DFT results

1. Ta3Cr3C (Fd-3m), (111) surface, no spin: DFT-r2SCAN surface energy per unit area 3.1 J m-2
2. Al<sub>3</sub>F<sub>11</sub> (P2<sub>1</sub>/c, monoclinic): an optimally tuned hybrid calculated band gap 11.9 eV
3. K<sub>2</sub>TiGeO<sub>5</sub> (P4/nmm, tetragonal): DFT-r2SCAN modulus of rigidity (G) 41 GPa, modulus of elasticity in tension 105 GPa
4. BePdSe2 (P42/mmc), (001) surface: DFT-r2SCAN (remark: may be polar) surface energy per unit area 1.5 J m-2
5. KSr<sub>2</sub>VO<sub>5</sub> (I4/mcm, tetragonal): DFT-PBEsol magnetic moment per atom 0.0 μB/atom
6. Ga<sub>3</sub>AlTa<sub>2</sub>Sb<sub>2</sub>O<sub>16</sub> (010) surface (P1, triclinic): the study of adsorption in HSE06+D4 (starting from r²SCAN's structures) adsorption energy ΔE_H calculated with HSE06+D4 -0.60 eV
7. CaHg<sub>2</sub>O<sub>2</sub> (R-3m, rhombohedral): DFT-r2SCAN average volume per atom 20 Å3/atom
8. kagome FeSn (P6/mmm): DFT-r2SCAN modulus of rigidity (G) 53 GPa, modulus of elasticity in tension 134 GPa